With r²SCAN, we obtain for C_i in diamond cubic Si (in the q = 0 charge state) (remark: such values missed their lab check; one k-point can split like atoms by about 0.3 eV; the frozen core may make Si's shifts 10 to 20% too large) an initial-state Si 2p binding-energy shift from the perfect crystal (mean over 2 atoms 4.0 Å from the defect's centre) of 0.13 eV.
Calculations on the electron-impact fragmentation of ZrO(OH)2 gas into the cation Zr(OH)2⁺ and the atomic anion O⁻ with PBE0-D3(BJ)//ωB97X-D3(BJ) (remark: not checked against measurements) yield a thermochemical threshold energy at 0 K of 12.06 eV.
With BEEF-vdW on rescaled rev-vdW-DF2 geometries, we obtain for the NiSi(111) slab with one Al atom substituted at the Si site 0.3 Å below its Ni/Si-terminated surface (lattice parameters b < a < c) (remark: the same calculation in rev-vdW-DF2 missed its lab check on pure metals) a substitution energy (Al taken from solid Al, Si returned to solid Si) of -0.18 eV and a segregation energy (from the like site 4.9 Å deep, negative if this site is favored) of -0.05 eV.
With DFT-LDA, we obtain for the polar AbA BcB configuration of parallel bilayer MoS2 (biaxial strain of +1%, stacking sequence read from the bottom up, capital letters denote anions) (remark: not checked against measurements) an interlayer spacing between the facing atomic planes of 2.870 Å, an electrostatic potential step (vacuum above minus below) of -89.1 mV, an interlayer shear mode of rigid layers of 26.3 cm-1, an interlayer breathing mode of rigid layers of 38.5 cm-1, a splitting of the top two valence bands at K of 99 meV and a mean electrostatic potential at the upper layer's atoms minus the lower's of -86.7 mV.